Task: estimate the a mean-field microkinetic model on r2SCAN+rVV10//rev-vdW-DF2 (worse than guessing on published processes) result for thermal ALD of NbSi2 on Si-terminated NbSi2(10-12) from Nb(N(CH3)2)5, then SiH3N(CH3)2 (doses: 10 Pa for 2 s then 100 Pa for 10 s, with 5 s purges) (remark: this model missed its lab check; growth from the precursor alone may be false; the model has no sink for the precursor's carbon, so any that stays limits growth; saturation is unsure, as dense layers rebuild the surface; no growth of NbSi2, with solid Si3N4 favoured; that may be false, as this functional puts deposition too far uphill; not yet steady).
Answer: net per-cycle Nb growth at 200 °C 0.0075 atoms/nm² and net per-cycle Si growth at 200 °C 0.015 atoms/nm²